Relaxed structures from a DFT study of SiHCl3 adsorbed on bare Al(111)

They can include metastable forms and reference structures, such as a clean host or a free molecule. Learned potentials proposed many of the starting structures, and made any amorphous part.

A slab (Al64Cl3HSi), relaxed in r2SCAN+rVV10 with the first 32 atoms held:
69
Lattice="11.281 0 0 -5.6405 9.7697 0 0 0 28" pbc="T T F"
Al 0 1.628 5
Al 2.82 1.628 5
Al 5.641 1.628 5
Al 8.461 1.628 5
Al -1.41 4.071 5
Al 1.41 4.071 5
Al 4.23 4.071 5
Al 7.051 4.071 5
Al -2.82 6.513 5
Al 0 6.513 5
Al 2.82 6.513 5
Al 5.641 6.513 5
Al -4.23 8.956 5
Al -1.41 8.956 5
Al 1.41 8.956 5
Al 4.23 8.956 5
Al 1.41 0.814 7.303
Al 4.23 0.814 7.303
Al 7.051 0.814 7.303
Al 9.871 0.814 7.303
Al 0 3.257 7.303
Al 2.82 3.257 7.303
Al 5.641 3.257 7.303
Al 8.461 3.257 7.303
Al -1.41 5.699 7.303
Al 1.41 5.699 7.303
Al 4.23 5.699 7.303
Al 7.051 5.699 7.303
Al -2.82 8.141 7.303
Al 0 8.141 7.303
Al 2.82 8.141 7.303
Al 5.641 8.141 7.303
Al -0.013 0.031 9.626
Al 2.803 0.005 9.61
Al 5.629 0.008 9.608
Al 8.45 0.007 9.607
Al 1.383 2.428 9.616
Al 4.219 2.452 9.606
Al 7.046 2.456 9.601
Al -0.022 4.88 9.6
Al 2.818 4.889 9.597
Al 5.626 4.894 9.606
Al -4.227 7.323 9.632
Al -1.449 7.324 9.611
Al 1.403 7.339 9.601
Al 4.23 7.335 9.607
Al -1.394 2.457 9.657
Al -2.814 4.91 9.653
Al 2.808 1.635 11.922
Al 5.619 1.633 11.925
Al 8.419 1.619 11.895
Al 1.413 4.079 11.862
Al 4.212 4.075 11.941
Al 7.001 4.067 11.888
Al -0.001 6.534 11.866
Al 2.808 6.518 11.915
Al 5.613 6.516 11.923
Al -4.241 8.971 11.932
Al -1.426 8.968 11.902
Al 1.392 8.96 11.929
Al 4.206 8.961 11.905
Al -1.419 4.081 12.011
Al -0.002 1.62 12.225
Al -2.844 6.544 12.212
Cl -0.194 1.877 14.522
Si -1.318 4.15 14.491
Cl -2.72 6.252 14.513
Cl 0.303 5.081 15.395
H 9.085 3.641 15.569

A slab (Al64Cl3HSi), relaxed in r2SCAN+rVV10 with the first 32 atoms held:
69
Lattice="11.281 0 0 -5.6405 9.7697 0 0 0 28" pbc="T T F"
Al 0 1.628 5
Al 2.82 1.628 5
Al 5.641 1.628 5
Al 8.461 1.628 5
Al -1.41 4.071 5
Al 1.41 4.071 5
Al 4.23 4.071 5
Al 7.051 4.071 5
Al -2.82 6.513 5
Al 0 6.513 5
Al 2.82 6.513 5
Al 5.641 6.513 5
Al -4.23 8.956 5
Al -1.41 8.956 5
Al 1.41 8.956 5
Al 4.23 8.956 5
Al 1.41 0.814 7.303
Al 4.23 0.814 7.303
Al 7.051 0.814 7.303
Al 9.871 0.814 7.303
Al 0 3.257 7.303
Al 2.82 3.257 7.303
Al 5.641 3.257 7.303
Al 8.461 3.257 7.303
Al -1.41 5.699 7.303
Al 1.41 5.699 7.303
Al 4.23 5.699 7.303
Al 7.051 5.699 7.303
Al -2.82 8.141 7.303
Al 0 8.141 7.303
Al 2.82 8.141 7.303
Al 5.641 8.141 7.303
Al 2.805 0.008 9.629
Al 5.623 0.011 9.616
Al 8.451 0.009 9.612
Al 11.271 0.007 9.626
Al 1.399 2.446 9.626
Al 4.216 2.449 9.628
Al 9.859 2.448 9.62
Al 7.035 2.452 9.623
Al -0.013 4.888 9.611
Al 2.811 4.887 9.616
Al 5.629 4.891 9.628
Al 8.444 4.892 9.623
Al -1.429 7.336 9.616
Al 1.398 7.334 9.602
Al 4.223 7.334 9.617
Al 7.037 7.335 9.629
Al 8.442 1.638 11.942
Al -1.429 4.08 11.941
Al 1.392 4.08 11.945
Al -0.017 6.523 11.919
Al 2.802 6.523 11.924
Al 1.392 8.964 11.919
Al 4.212 8.964 11.947
Al -0.018 1.637 11.953
Al 2.802 1.638 11.965
Al 5.622 1.638 11.957
Al 4.213 4.08 11.96
Al 7.031 4.08 11.962
Al -2.84 6.522 11.958
Al 5.622 6.521 11.961
Al -4.249 8.964 11.964
Al -1.429 8.965 11.955
Cl 1.362 9.125 15.612
Cl -0.259 6.228 15.654
Cl 3.061 6.271 15.67
Si 1.386 7.219 16.319
H 1.377 7.247 17.785

A slab (Al64Cl3HSi), relaxed in r2SCAN+rVV10 with the first 32 atoms held:
69
Lattice="11.281 0 0 -5.6405 9.7697 0 0 0 28" pbc="T T F"
Al 0 1.628 5
Al 2.82 1.628 5
Al 5.641 1.628 5
Al 8.461 1.628 5
Al -1.41 4.071 5
Al 1.41 4.071 5
Al 4.23 4.071 5
Al 7.051 4.071 5
Al -2.82 6.513 5
Al 0 6.513 5
Al 2.82 6.513 5
Al 5.641 6.513 5
Al -4.23 8.956 5
Al -1.41 8.956 5
Al 1.41 8.956 5
Al 4.23 8.956 5
Al 1.41 0.814 7.303
Al 4.23 0.814 7.303
Al 7.051 0.814 7.303
Al 9.871 0.814 7.303
Al 0 3.257 7.303
Al 2.82 3.257 7.303
Al 5.641 3.257 7.303
Al 8.461 3.257 7.303
Al -1.41 5.699 7.303
Al 1.41 5.699 7.303
Al 4.23 5.699 7.303
Al 7.051 5.699 7.303
Al -2.82 8.141 7.303
Al 0 8.141 7.303
Al 2.82 8.141 7.303
Al 5.641 8.141 7.303
Al 2.813 0.001 9.602
Al 8.449 0.003 9.612
Al 11.272 0.003 9.609
Al 1.397 2.449 9.61
Al 4.207 2.448 9.601
Al 7.044 2.445 9.607
Al 9.866 2.442 9.62
Al -2.826 4.895 9.596
Al -0.009 4.903 9.617
Al 2.802 4.92 9.643
Al 5.631 4.89 9.578
Al -1.387 7.337 9.646
Al 4.19 7.319 9.623
Al 7.037 7.342 9.59
Al -0.017 9.768 9.597
Al 1.403 7.302 9.674
Al -0.015 1.639 11.941
Al 2.799 1.643 11.932
Al 5.627 1.634 11.908
Al 8.447 1.634 11.936
Al -1.429 4.067 11.925
Al 1.38 4.076 11.923
Al 4.231 4.053 11.875
Al 7.039 4.072 11.908
Al -2.852 6.504 11.877
Al 5.653 6.517 11.873
Al -4.257 8.965 11.917
Al 1.413 8.978 11.907
Al 4.219 8.972 11.911
Al -1.457 8.999 11.955
Al -0.008 6.495 12.114
Al 2.833 6.512 12.272
H -1.514 8.774 13.86
Si -0.629 7.556 14.285
Cl 3.122 6.24 14.428
Cl -1.96 6.534 15.51
Cl 0.682 8.559 15.528

A slab (Al64Cl3HSi), relaxed in r2SCAN+rVV10 with the first 32 atoms held:
69
Lattice="11.281 0 0 -5.6405 9.7697 0 0 0 28" pbc="T T F"
Al 0 1.628 5
Al 2.82 1.628 5
Al 5.641 1.628 5
Al 8.461 1.628 5
Al -1.41 4.071 5
Al 1.41 4.071 5
Al 4.23 4.071 5
Al 7.051 4.071 5
Al -2.82 6.513 5
Al 0 6.513 5
Al 2.82 6.513 5
Al 5.641 6.513 5
Al -4.23 8.956 5
Al -1.41 8.956 5
Al 1.41 8.956 5
Al 4.23 8.956 5
Al 1.41 0.814 7.303
Al 4.23 0.814 7.303
Al 7.051 0.814 7.303
Al 9.871 0.814 7.303
Al 0 3.257 7.303
Al 2.82 3.257 7.303
Al 5.641 3.257 7.303
Al 8.461 3.257 7.303
Al -1.41 5.699 7.303
Al 1.41 5.699 7.303
Al 4.23 5.699 7.303
Al 7.051 5.699 7.303
Al -2.82 8.141 7.303
Al 0 8.141 7.303
Al 2.82 8.141 7.303
Al 5.641 8.141 7.303
Al 2.808 0.007 9.593
Al 5.634 0.005 9.607
Al 8.45 0.006 9.611
Al 11.265 0.023 9.608
Al 1.389 2.434 9.602
Al 4.223 2.452 9.601
Al 7.047 2.458 9.607
Al -0.027 4.878 9.613
Al 2.814 4.89 9.596
Al 5.626 4.894 9.602
Al -4.224 7.317 9.629
Al -1.449 7.317 9.619
Al 1.399 7.334 9.606
Al 4.224 7.335 9.604
Al -1.405 2.471 9.653
Al -2.812 4.91 9.664
Al 2.815 1.634 11.909
Al 5.625 1.632 11.924
Al 8.427 1.62 11.906
Al 1.416 4.071 11.871
Al 4.213 4.073 11.932
Al 7.008 4.071 11.898
Al -0.011 6.527 11.888
Al 2.805 6.515 11.917
Al 5.606 6.513 11.904
Al -4.24 8.975 11.892
Al -1.422 8.972 11.889
Al 1.394 8.957 11.938
Al 4.205 8.953 11.907
Al 0.006 1.608 12.063
Al -1.42 4.076 12.084
Al -2.845 6.543 12.278
Si -1.066 3.772 14.527
Cl -2.889 6.52 14.482
Cl -0.156 1.784 14.655
Cl 0.41 4.971 15.361
H 9.179 3.618 15.576

A slab (Al64Cl3HSi), relaxed in rev-vdW-DF2 with the first 32 atoms held:
69
Lattice="11.4311 0 0 -5.7155 9.8996 0 0 0 28.3724" pbc="T T F"
Al 0 1.65 5.066
Al 2.857 1.65 5.066
Al 5.716 1.65 5.066
Al 8.573 1.65 5.066
Al -1.429 4.125 5.066
Al 1.429 4.125 5.066
Al 4.286 4.125 5.066
Al 7.145 4.125 5.066
Al -2.857 6.6 5.066
Al 0 6.6 5.066
Al 2.857 6.6 5.066
Al 5.716 6.6 5.066
Al -4.286 9.075 5.066
Al -1.429 9.075 5.066
Al 1.429 9.075 5.066
Al 4.286 9.075 5.066
Al 1.429 0.825 7.4
Al 4.286 0.825 7.4
Al 7.145 0.825 7.4
Al 10.002 0.825 7.4
Al 0 3.3 7.4
Al 2.858 3.3 7.4
Al 5.716 3.3 7.4
Al 8.573 3.3 7.4
Al -1.429 5.775 7.4
Al 1.429 5.775 7.4
Al 4.286 5.775 7.4
Al 7.145 5.775 7.4
Al -2.857 8.249 7.4
Al 0 8.249 7.4
Al 2.858 8.249 7.4
Al 5.716 8.249 7.4
Al 5.718 0.005 9.729
Al 8.585 0.004 9.721
Al 1.419 2.462 9.746
Al 4.291 2.478 9.738
Al 7.145 2.479 9.732
Al -2.836 4.931 9.749
Al -0.028 4.927 9.748
Al 5.723 4.949 9.741
Al -4.288 7.439 9.736
Al -1.426 7.421 9.723
Al 1.437 7.417 9.738
Al 4.294 7.415 9.743
Al -2.866 9.884 9.727
Al 0.024 0.025 9.771
Al -1.404 2.496 9.771
Al 2.862 4.948 9.751
Al 2.879 1.635 12.048
Al 8.573 1.647 12.046
Al 5.728 1.636 12.101
Al 1.434 4.118 12.072
Al 4.297 4.107 12.11
Al 7.153 4.112 12.077
Al -2.837 6.592 12.058
Al 0.012 6.594 12.056
Al 2.87 6.583 12.125
Al 5.721 6.58 12.089
Al 4.289 9.046 12.051
Al -1.406 9.066 12.071
Al 1.445 9.063 12.084
Al 0.028 1.655 12.25
Al -4.251 9.039 12.24
Al -1.42 4.137 12.494
Si 0.069 1.166 14.704
Cl -1.415 4.111 14.708
Cl -4.342 9.273 14.828
Cl 9.698 0.432 15.49
H 0.692 1.957 15.807

A slab (Al64Cl3HSi), relaxed in vdW-DF2 with the first 32 atoms held:
69
Lattice="11.5698 0 0 -5.7849 10.0198 0 0 0 28.7168" pbc="T T F"
Al 0 1.67 5.128
Al 2.892 1.67 5.128
Al 5.785 1.67 5.128
Al 8.678 1.67 5.128
Al -1.446 4.175 5.128
Al 1.446 4.175 5.128
Al 4.338 4.175 5.128
Al 7.231 4.175 5.128
Al -2.892 6.68 5.128
Al 0 6.68 5.128
Al 2.892 6.68 5.128
Al 5.785 6.68 5.128
Al -4.338 9.185 5.128
Al -1.446 9.185 5.128
Al 1.446 9.185 5.128
Al 4.338 9.185 5.128
Al 1.446 0.835 7.49
Al 4.338 0.835 7.49
Al 7.231 0.835 7.49
Al 10.124 0.835 7.49
Al 0 3.34 7.49
Al 2.892 3.34 7.49
Al 5.785 3.34 7.49
Al 8.678 3.34 7.49
Al -1.446 5.845 7.49
Al 1.446 5.845 7.49
Al 4.338 5.845 7.49
Al 7.231 5.845 7.49
Al -2.892 8.349 7.49
Al 0 8.349 7.49
Al 2.892 8.349 7.49
Al 5.785 8.349 7.49
Al -1.415 2.518 9.846
Al 4.352 2.503 9.846
Al -2.867 4.991 9.836
Al -4.323 7.506 9.832
Al -2.865 10.013 9.841
Al 0.02 0.032 9.854
Al 5.816 0.003 9.872
Al 1.419 2.475 9.851
Al 7.258 2.507 9.873
Al -0.025 4.977 9.866
Al 2.895 4.987 9.869
Al 5.8 5.004 9.853
Al -1.42 7.506 9.868
Al 1.471 7.502 9.884
Al 4.363 7.493 9.875
Al 2.927 10.016 9.898
Al 2.9 1.636 12.199
Al 1.31 4.061 12.248
Al 7.315 4.159 12.232
Al -2.845 6.644 12.225
Al 5.818 6.629 12.24
Al -4.273 9.136 12.216
Al 5.86 1.663 12.276
Al 8.837 1.717 12.269
Al 4.35 4.124 12.252
Al 0.007 6.618 12.26
Al 2.901 6.599 12.303
Al 4.405 9.146 12.252
Al -1.377 9.175 12.256
Al 1.521 9.175 12.309
Al 0.047 1.542 13.005
Al -1.47 4.213 13.183
Si 0.593 1.208 15.442
Cl -1.546 4.319 15.374
Cl -4.467 9.216 15.682
Cl 2.236 2.467 15.951
H -0.367 1.354 16.56

A slab (Al64Cl3HSi), relaxed in rev-vdW-DF2 with the first 32 atoms held:
69
Lattice="11.4311 0 0 -5.7155 9.8996 0 0 0 28.3724" pbc="T T F"
Al 0 1.65 5.066
Al 2.857 1.65 5.066
Al 5.716 1.65 5.066
Al 8.573 1.65 5.066
Al -1.429 4.125 5.066
Al 1.429 4.125 5.066
Al 4.286 4.125 5.066
Al 7.145 4.125 5.066
Al -2.857 6.6 5.066
Al 0 6.6 5.066
Al 2.857 6.6 5.066
Al 5.716 6.6 5.066
Al -4.286 9.075 5.066
Al -1.429 9.075 5.066
Al 1.429 9.075 5.066
Al 4.286 9.075 5.066
Al 1.429 0.825 7.4
Al 4.286 0.825 7.4
Al 7.145 0.825 7.4
Al 10.002 0.825 7.4
Al 0 3.3 7.4
Al 2.858 3.3 7.4
Al 5.716 3.3 7.4
Al 8.573 3.3 7.4
Al -1.429 5.775 7.4
Al 1.429 5.775 7.4
Al 4.286 5.775 7.4
Al 7.145 5.775 7.4
Al -2.857 8.249 7.4
Al 0 8.249 7.4
Al 2.858 8.249 7.4
Al 5.716 8.249 7.4
Al -0.004 0.018 9.734
Al 1.422 2.456 9.722
Al 4.297 2.476 9.729
Al 7.158 2.48 9.742
Al -0.015 4.932 9.738
Al 2.865 4.949 9.722
Al 5.718 4.951 9.733
Al -4.266 7.407 9.745
Al -1.458 7.404 9.744
Al 1.431 7.426 9.74
Al 4.295 7.426 9.736
Al -2.853 9.896 9.724
Al 0.009 9.897 9.742
Al -1.408 2.498 9.781
Al -2.836 4.971 9.78
Al 2.86 9.897 9.751
Al 1.455 4.107 12.028
Al 2.881 1.639 12.071
Al 5.731 1.639 12.1
Al 8.571 1.626 12.083
Al 4.299 4.111 12.096
Al 7.142 4.116 12.066
Al 0.004 6.593 12.052
Al 2.869 6.584 12.088
Al 5.724 6.585 12.07
Al -4.264 9.068 12.054
Al -1.417 9.068 12.057
Al 1.438 9.055 12.127
Al 4.29 9.056 12.082
Al 0.038 1.611 12.238
Al -1.422 4.116 12.253
Al -2.849 6.612 12.491
Si -1.019 3.831 14.702
Cl -2.861 6.558 14.706
Cl -0.116 1.808 14.824
Cl 0.532 5.031 15.453
H -1.994 3.698 15.825

A slab (Al64Cl3HSi), relaxed in vdW-DF2 with the first 32 atoms held:
69
Lattice="11.5698 0 0 -5.7849 10.0198 0 0 0 28.7168" pbc="T T F"
Al 0 1.67 5.128
Al 2.892 1.67 5.128
Al 5.785 1.67 5.128
Al 8.678 1.67 5.128
Al -1.446 4.175 5.128
Al 1.446 4.175 5.128
Al 4.338 4.175 5.128
Al 7.231 4.175 5.128
Al -2.892 6.68 5.128
Al 0 6.68 5.128
Al 2.892 6.68 5.128
Al 5.785 6.68 5.128
Al -4.338 9.185 5.128
Al -1.446 9.185 5.128
Al 1.446 9.185 5.128
Al 4.338 9.185 5.128
Al 1.446 0.835 7.49
Al 4.338 0.835 7.49
Al 7.231 0.835 7.49
Al 10.124 0.835 7.49
Al 0 3.34 7.49
Al 2.892 3.34 7.49
Al 5.785 3.34 7.49
Al 8.678 3.34 7.49
Al -1.446 5.845 7.49
Al 1.446 5.845 7.49
Al 4.338 5.845 7.49
Al 7.231 5.845 7.49
Al -2.892 8.349 7.49
Al 0 8.349 7.49
Al 2.892 8.349 7.49
Al 5.785 8.349 7.49
Al 1.474 2.498 9.843
Al -2.86 5.023 9.846
Al 2.906 5.008 9.846
Al -4.313 7.496 9.836
Al -5.77 10.011 9.832
Al -1.427 2.537 9.854
Al 4.37 2.508 9.872
Al 7.265 2.501 9.896
Al -0.027 4.98 9.851
Al 5.812 5.011 9.874
Al -1.471 7.482 9.866
Al 1.448 7.492 9.87
Al 4.355 7.508 9.853
Al -2.867 10.011 9.869
Al 0.024 10.006 9.883
Al 2.917 9.996 9.875
Al 0.064 1.62 12.217
Al 1.453 4.141 12.201
Al -0.138 6.565 12.248
Al 5.869 6.663 12.232
Al -4.291 9.149 12.226
Al 4.372 9.133 12.24
Al 8.742 1.629 12.25
Al 2.961 1.66 12.257
Al 5.859 1.659 12.306
Al 4.415 4.167 12.276
Al 7.39 4.221 12.267
Al 2.902 6.628 12.254
Al -1.438 9.124 12.26
Al 1.455 9.102 12.303
Al -1.401 4.044 13.004
Al -2.917 6.719 13.183
Si -0.864 3.711 15.442
Cl -2.985 6.815 15.374
Cl -0.152 1.696 15.69
Cl 0.783 4.962 15.954
H -1.829 3.867 16.555
